Calculated properties

- Ti2CuO5 (space group C2/c): DFT (HSE06) band gap of the HSE06 run from which G0W0 starts 3.45 eV